Within scalar-relativistic CCSD(T), a single gas-phase pair of neutral Cd and Cs atoms (lowest electronic state found, classical scattering by the repulsive part of the potential, by centre-of-mass energy) (remark: not checked against measurements) is found to have a σm at 100 eV of 5.74 Å², a σm at 300 eV of 3.67 Å², a σm at 1000 eV of 2.10 Å² and a σm at 3000 eV of 1.12 Å².
Within scalar-relativistic Hartree-Fock, a single gas-phase pair of neutral O and K atoms (lowest electronic state found, classical scattering by the repulsive part of the potential, by centre-of-mass energy) (remark: not checked against measurements) is found to have a σm at 100 eV of 2.11 Å², a σm at 300 eV of 1.23 Å², a σm at 1000 eV of 0.549 Å² and a σm at 3000 eV of 0.217 Å².
a single gas-phase pair of neutral Al atoms (lowest electronic state found, classical scattering by the repulsive part of the potential, by centre-of-mass energy) was studied in scalar-relativistic CCSD(T) (remark: not checked against measurements), where its σm at 100 eV equals 2.59 Å², its σm at 300 eV equals 1.39 Å², its σm at 1000 eV equals 0.608 Å² and its σm at 3000 eV equals 0.239 Å².
a single gas-phase pair of neutral Zr and I atoms (lowest electronic state found, classical scattering by the repulsive part of the potential, by centre-of-mass energy) was studied in scalar-relativistic Hartree-Fock (remark: not checked against measurements), where its σm at 100 eV equals 5.94 Å², its σm at 300 eV equals 3.61 Å², its σm at 1000 eV equals 1.92 Å² and its σm at 3000 eV equals 1.03 Å².
a single gas-phase pair of neutral N and Pt atoms (lowest electronic state found, classical scattering by the repulsive part of the potential, by centre-of-mass energy) was studied in scalar-relativistic r²SCAN (remark: not checked against measurements), where its σm at 100 eV equals 2.70 Å², its σm at 300 eV equals 1.70 Å², its σm at 1000 eV equals 0.894 Å² and its σm at 3000 eV equals 0.428 Å².
a single gas-phase pair of neutral Li and Mo atoms (lowest electronic state found, classical scattering by the repulsive part of the potential, by centre-of-mass energy) was studied in scalar-relativistic ωB97M-V (remark: not checked against measurements), where its σm at 100 eV equals 1.96 Å², its σm at 300 eV equals 1.02 Å², its σm at 1000 eV equals 0.441 Å² and its σm at 3000 eV equals 0.167 Å².
a single gas-phase pair of neutral He and Cl atoms (lowest electronic state found, classical scattering by the repulsive part of the potential, by centre-of-mass energy) was studied in scalar-relativistic Hartree-Fock (remark: not checked against measurements), where its σm at 100 eV equals 1.13 Å², its σm at 300 eV equals 0.539 Å², its σm at 1000 eV equals 0.178 Å² and its σm at 3000 eV equals 0.0514 Å².
a single gas-phase pair of neutral He and F atoms (lowest electronic state found, classical scattering by the repulsive part of the potential, by centre-of-mass energy) was studied in scalar-relativistic Hartree-Fock (remark: not checked against measurements), where its σm at 100 eV equals 0.597 Å², its σm at 300 eV equals 0.272 Å², its σm at 1000 eV equals 0.0912 Å² and its σm at 3000 eV equals 0.0245 Å².
a single gas-phase pair of neutral C and Lu atoms (lowest electronic state found, classical scattering by the repulsive part of the potential, by centre-of-mass energy) was studied in scalar-relativistic r²SCAN (remark: not checked against measurements), where its σm at 100 eV equals 2.53 Å², its σm at 300 eV equals 1.54 Å², its σm at 1000 eV equals 0.766 Å² and its σm at 3000 eV equals 0.359 Å².
Within scalar-relativistic Hartree-Fock, a single gas-phase pair of neutral Sn atoms (lowest electronic state found, classical scattering by the repulsive part of the potential, by centre-of-mass energy) (remark: not checked against measurements) is found to have a σm at 100 eV of 5.52 Å², a σm at 300 eV of 3.62 Å², a σm at 1000 eV of 2.06 Å² and a σm at 3000 eV of 1.11 Å².
Within scalar-relativistic LDA, a single gas-phase pair of neutral Si and W atoms (lowest electronic state found, classical scattering by the repulsive part of the potential, by centre-of-mass energy) (remark: not checked against measurements) is found to have a σm at 100 eV of 3.87 Å², a σm at 300 eV of 2.39 Å², a σm at 1000 eV of 1.24 Å² and a σm at 3000 eV of 0.635 Å².
an isolated pair of neutral Rh and La atoms (lowest electronic state found, classical scattering by the repulsive part of the potential, by centre-of-mass energy) was studied in scalar-relativistic Hartree-Fock (remark: not checked against measurements), where its σm at 100 eV equals 5.08 Å², its σm at 300 eV equals 3.45 Å², its σm at 1000 eV equals 2.01 Å² and its σm at 3000 eV equals 1.09 Å².